We ran PBEsol on In1 Pt2 Y1 (Fm-3m) and found that its E_f is -0.89 eV/atom.